Computed values

With RPBE//r2SCAN+rVV10, we obtain for the reaction 1/2 S2(g) → S(surface) on S adsorbed on clean W(110), coverage 10.6 nm⁻² (0.85 nm² supercell) (remark: r2SCAN+rVV10 missed its lab check) a cumulative average reaction energy up to this coverage, starting from zero of -2.59 eV and an avg. reaction energy, initial coverage 7.1 nm⁻², final coverage as stated of -1.44 eV.
With r2SCAN+rVV10, we obtain for a bilayer of PtSSe (S-Pt-Se from the bottom) sliding from AbC AcB to AbC BaC stacking (sites labeled bottom to top, uppercase for anions and lowercase for cations) an a (fixed at the monolayer value) of 3.607 Å.
With ωB97M-V//r2SCAN+rVV10, we obtain for the reaction O-TaCl4* + H2O → O-TaCl3(OH)* + HCl (co-reactant's ligand exchange; following O-H* + TaCl5 → O-TaCl4* + HCl; the grafted Ta is bonded to two O of the surface; one surface proton has also moved) on hydroxylated hexagonal La₂O₃(0001) surface with 10.0 OH/nm² (1.20 nm² supercell) (remark: not checked against measurements; that state lies past the path's highest saddle) a reactant adsorption energy (negative if bound) of -0.83 eV.
Calculations on Co on Hf's site in HfZrO4 (space group Pc) (polar orthorhombic phase, Hf and Zr in alternate (001) planes, charge -2, spin 3/2, about C1 symmetry, nucleus: O with 1 Zr at 2.05 Å, 1 Hf at 2.07 Å and 1 Co at 2.08 Å, 2.08 Å from the atom with the most spin) with DFT-HSE06 yield an integrated p spin density inside the atomic PAW sphere of 0.023 electrons.
With HSE06-D3(BJ)//r2SCAN+rVV10 with a ωB97M-V cluster correction, we obtain for the reaction O-SiH2(NHtBu)* + MeOH → O-SiH2(OMe)* + tBuNH2 (co-reactant's ligand exchange; following O-H* + SiH2(NHtBu)2 → O-SiH2(NHtBu)* + tBuNH2; the grafted Si is bonded to one O of the surface) on hydroxylated α-cristobalite SiO₂(101) (single silanols, 4.9 OH/nm²) (cell area 1.63 nm²) (remark: r2SCAN+rVV10 missed its lab check on barriers; a higher saddle may lie on the way; the saddle covers only part of the step) a forward barrier from the adsorbed state of 0.71 eV, a transition state energy ETS referenced to the non-interacting reactants of -0.11 eV and an effective barrier with desorption included (largest climb from any state to a later one along the reaction path) of 0.71 eV.
With binary-encounter-Bethe (BEB) theory on G0W0 levels//ωB97X-D3(BJ), we obtain for gaseous GeCl(OH) (name: chloro(hydroxo)germanium) (remark: not checked against measurements) a position of the maximum in the electron ionisation cross-section of 70 eV.
With DFT-r2SCAN, we obtain for copper incorporated on the ruthenium sublattice at the Σ5 (210) symmetric tilt grain boundary about [001] in CsCl-type RuAl (segregant areal density 0.84 nm^-2) (remark: not checked against measurements; the solute's site lies off the boundary plane) an energy of segregation from the same kind of site in bulk RuAl to the most stable site (negative if bound) of 0.05 eV.
Calculations on a Zn atom (bonded to 3 O and 1 H; to 4 O without the defect; 1.99 Å from the defect) at an O vacancy holding two H (charge 0; as two H on metals; the missing O was bonded to 1 Ga and 3 Zn; nearest metals Ga at 1.7 Å, Zn at 2.2 Å, Zn at 2.4 Å, Zn at 2.5 Å and Zn at 3.3 Å) in a-GaZnO (Ga:Zn = 1:2) with LAK on r2SCAN geometries (remark: such values missed their lab check; a learned potential made the glass; includes a lasting rearrangement of the glass) yield a nuclear quadrupole coupling constant C_Q of ⁶⁷Zn of 43.8 MHz.
Calculations on Mn on B's site in BN (space group F-43m) (charge 0, spin 2, about D2d symmetry, nucleus: Mn with 4 N at 1.81 to 1.82 Å, part of the defect and with the most spin) with DD-PBE0 on HSE06 geometries (remark: not checked against measurements; the ground state is unsure) yield a ⁵⁵Mn NQCC (eQV_zz/h) of 13.2 MHz.
Calculations on the homogeneous gas reaction in which RhCl₃ oxidatively adds H₂O to afford RhH(OH)Cl₃ with CCSD(T)//ωB97X-D3(BJ) (remark: the same calculation in ωB97M-V missed its lab check on activation energies; a ground state's spin is unsure; its basis overbinds saddles with such heavy atoms, so the barrier is probably too low) yield a transition-state enthalpy relative to the separated reactants at 298 K for the triplet pathway of 122.7 kJ mol⁻¹.
Calculations on an O atom (bonded to 2 In and 2 Zn; 2.64 Å from the defect) at an O vacancy (charge +2; the missing O was bonded to 1 In and 3 Zn; nearest metals Zn at 2.2 Å, In at 2.3 Å, Zn at 2.3 Å, Zn at 2.9 Å and Zn at 3.7 Å) in non-crystalline In–Ga–Zn oxide with [In]:[Ga]:[Zn] = 5:1:6 with DFT-r2SCAN (remark: such values missed their lab check; a learned potential made the glass; includes a lasting rearrangement of the glass) yield a C_Q(¹⁷O) of 2.83 MHz and a quadrupolar asymmetry of 0.36.
Calculations on 4H-SiC (P63mc) with Pb on 2.78% of the C sites (1.3×10²¹ cm⁻³) (periodic array of neutral dopants, site beside 4 Si (hexagonal), at the undoped r2SCAN lattice, site symmetry 3m, no spin-orbit coupling) with LAK on r2SCAN geometries (remark: not checked against measurements; another form is close in energy, and other methods may prefer it) yield a ΔEC on doping, lowest sublevel of the split edge of -0.157 eV, a CB-edge spectral weight in the lowest split level of 69 %, an E(2nd-lowest split CBM level, doped) − E_CBM(undoped) of 0.053 eV and a spectral weight of the second-lowest sublevel of the split CBM of 19 %.
With CCSD(T)//ωB97X-D3(BJ), we obtain for the gas-phase dissociative electron attachment e⁻ + InMe(NEt2) → In(NEt2)⁻ + CH3 (remark: not checked against measurements) a thermochemical threshold at 0 K of 0.62 eV.
With rev-vdW-DF2//r2SCAN+rVV10, we obtain for the etch reaction ZnF2(s) + PEt3(g) → ZnF2(PEt3)(g) of ZnF₂(s) (space group P42/mnm) (remark: only r2SCAN+rVV10 has a lab check's verdict) an overall energy of reaction per atom etched of 1.10 eV.
With r2SCAN+rVV10 with PBEsol's Born charges and ε∞, we obtain for perovskite BaTiO3 with 1 Ca for Ba and 1 Hf for Ti in 8 formula units (one quasi-random cell, stress-free, space group R3m, pseudocubic axes a ≤ b ≤ c, single domain at 0 K and fixed strain) (remark: this method missed its lab check; the cell is polar, so this may be a frozen ferroelectric's response) a min. principal dielectric constant (static) of 30.5, an intermediate principal static dielectric constant of 59.6 and a largest eigenvalue of the static dielectric tensor of 59.6.
Calculations on the gas-phase ligand exchange Ti(CH3)Cl3 + AlH(CH3)2 → TiHCl3 + Al(CH3)3 with transition-state theory with Eckart tunneling on ωB97M-V//ωB97X-D3(BJ) (remark: not checked against measurements; overstated, as the saddle lies below the reactants) yield a log10 of the ratio of reaction rate to collision rate at 100 °C in the high-pressure limit of -5.8, a log10 of the ratio of reaction rate to collision rate at 200 °C in the high-pressure limit of -5.9, a log10 of the ratio of reaction rate to collision rate at 300 °C in the high-pressure limit of -6.0 and a log10 of the ratio of reaction rate to collision rate at 400 °C in the high-pressure limit of -6.0.
Calculations on an interstitial O atom in the subsurface layers of the Co/Si-terminated CoSi₂(110) slab (9.9 O/nm² adlayer (8 per cell), weakest-bound atom placed in its most stable position 2.15 to 4.3 Å beneath the surface, all others adsorbed) with rev-vdW-DF2 (remark: this method missed its lab check on pure metals) yield an energy relative to adsorbed O of 2.34 eV.
With r2SCAN molecular dynamics, we obtain for one impact of a neutral 5 eV F atom on Si(100)-2×1 fully covered by F-Si-Si-F dimers (incidence normal to the surface, impact site 0.1 Å from the uppermost Si atom, passing 0.59 Å from F sitting 1.5 Å above the top and 0.10 Å from Si sitting at the top, target at 0 K) (remark: one trajectory, not a mean) a largest depth attained by F along the inward normal from the uppermost host atom (negative above it) of -0.03 Å, a r_min(projectile–F) over the trajectory of 1.49 Å and a r_min(projectile–Si) over the trajectory of 1.39 Å.
With DFT-PBEsol, we obtain for As substituting for Si at the coincidence interface of C54 TiSi2(001) with N-terminated TiN(111) (one solute atom per 1.38 nm², matched at 7:19 surface cells, rotated by 4.2°, TiN strained by -3.1% and -3.6%, with a the shortest axis and c the longest) (remark: the same calculation in r2SCAN missed its lab check; an idealized interface, with no sites tried inside the TiN; the conductor would break within itself first; the fracture surfaces are metastable) a change in Griffith work of interfacial separation per solute atom (Rice-Wang, negative if embrittling), solute on the TiSi₂ fracture surface of -1.13 eV.
Calculations on substitutional Cu on the Al site in ordered Ga₀.₈₇₅Al₀.₁₂₅As (space group No. 216) (atomically ordered alloy, each species in equilibrium with its pure elemental phase) with rev-vdW-DF2 with HSE06 band edges (remark: not checked against measurements) yield a defect formation energy E^f for a mid-gap Fermi level of 1.74 eV and a q minimizing the formation energy E_f(q) at EF = Eg/2 above the VBM of -2 e.
With r2SCAN on r2SCAN+rVV10 geometries, we obtain for a Cl atom (in Cl4W; bonded to W) of the adsorbed product of the step WCl5 → WCl4* + Cl* on Ir(111) (clean surface) (surface coverage 0.98 nm⁻²) (remark: the product may have lower forms) a Cl Bader charge (ground state) of -0.50 e, a Bader charge of Cl with the core hole (hole charge included) of 0.04 e and an adsorbate Bader electron gain in the core-hole state (overstates charge transfer) of 0.84.
With r2SCAN+rVV10, we obtain for GaN in the flat-layer P6_3/mmc-type hexagonal structure (planarity imposed), with Zn on 25% and Ge on 25% of cation sites (fully relaxed, single Ga₂₄Zn₁₂Ge₁₂N₄₈ SQS) an effective CN of N of 3.5 and a mean bond length around N of 1.936 Å.
Calculations on interstitial H near the interface of HfSiO4 on Si(001) (0.6 Å into the Si from interface 1, the upper (001) face of Si against HfSiO4, bonded to 1 O at charge +1, bonded to 2 Hf at charge -1) with DFT-r2SCAN (remark: one site in one model; a metastable level in HSE06; its depth differs with its charge; the same calculation in HSE06 missed its lab check) yield a 0/-1 trap level above the silicon valence band edge of 0.18 eV.
Calculations on interstitial Rh (Rhᵢ) diffusion in TiSi (space group No. 62) (lattice constants b < c < a) with DFT-r2SCAN yield a QB(Rh, TS) from Bader charge analysis of -1.55 e, a magnetic moment of Rh at the transition state of 0 μB, a relaxation volume at the saddle point of 23.6 Å³, a d_min(Rh-Ti) at the TS of 2.15 Å and a d_min(Rh-Si) at the TS of 2.24 Å.
With r2SCAN+rVV10//rev-vdW-DF2, we obtain for SiH₂I₂ at Si-terminated MoSi₂(112) (tetragonal polymorph) precovered by 1.8 C₆H₆ per nm² (supercell area of 1.65 nm²) (remark: the same calculation in rev-vdW-DF2 missed its lab check on clean surfaces) a surface binding energy of the adsorbate, Eb (negative if bound) of -0.69 eV.
With optB86b-vdW on r2SCAN geometries, we obtain for substitutional Bi on the Zr site in ZrSi₂ (space group No. 63) (remark: not checked against measurements) a defect formation energy of dissolved Bi, chemical potentials fixed by bulk Bi and bulk Zr of 5.54 eV.
Calculations on gaseous Mn(C13H23)2 (C13H23 has SMILES C=C(C=C([CH2-])C(C)(C)C)C(C)(C)C) (from the crystal with space group C2/c, 4 formula units per primitive cell) with rev-vdW-DF2 yield a total dipole moment of 0.76 D and a mean Mn-C bond length of 2.248 Å.
Calculations on a bilayer of WSSe (S-W-Se from the bottom) on WSSe (Se-W-S from the bottom) with its upper layer shifted 5/12 of the cell's long diagonal from AbA AbA stacking (under a vertical pressure of 2 GPa, sites lettered from the bottom, anions in capitals, AbA BcB is at 1/3) with r2SCAN+rVV10 (remark: not checked against measurements) yield an energy (enthalpy) difference with respect to the AbA BcB configuration of 14.94 meV per unit cell, a spacing of the atomic planes bounding the van der Waals gap of 2.946 Å and an electrostatic potential offset between vacuum plateaus (top minus bottom) of -62.2 mV.
With rev-vdW-DF2, we obtain for the band of the O-H stretch of hydrogen-bonded OH bonded to two Zr (one mode per cell) at the reacting site before the step O-HfCl3* + H2O → O-HfCl2(OH)* + HCl (earlier: HfCl4 binds at O-H and loses Cl as HCl) on hydroxylated m-ZrO₂(1̄11) surface at a bridging OH coverage of 4.5 nm⁻² (1.3 nm² surface cell) (remark: such values missed their lab check in r2SCAN+rVV10) a band position (harmonic approximation) of 3488 cm-1.
Calculations on substitutional Rh on the Sc site in cubic Sc₂O₃ (space group No. 206) (lattice site of multiplicity 8 and Wyckoff letter a, bonded to 6 O, bond lengths averaging 2.12 Å) with DD-RSH-CAM (remark: less sure for a partly filled d or f shell; the carriers may be the host's own; a charge may not be stable; the host's gap may be too wide) yield a trap level Et − Ev (4+/2+) of 0.74 eV and a trap depth Ec − Et (4+/2+) of 6.53 eV.
With r2SCAN+rVV10, we obtain for the reaction Al* + 3 F* + 2 N2H4(g) → AlF3(N2H4)2(g) at the added Al atom (originally bonded to 5 F) on α-AlF₃(011̄2) plus one AlF₃ unit (1.92 nm² supercell) (remark: not checked against measurements) an overall energy of reaction per atom etched of 0.48 eV.
Calculations on gaseous HfF4(AsH3) (name: (arsine)tetrafluorohafnium) with CCSD(T)//ωB97X-D3(BJ) (remark: not checked against measurements) yield a vertical ionization energy of 11.56 eV, an adiabatic IE to a weakly bound cationic complex of fragments of 9.61 eV, an AEA of 0.28 eV and a vertical photodetachment energy of the anion of 1.44 eV.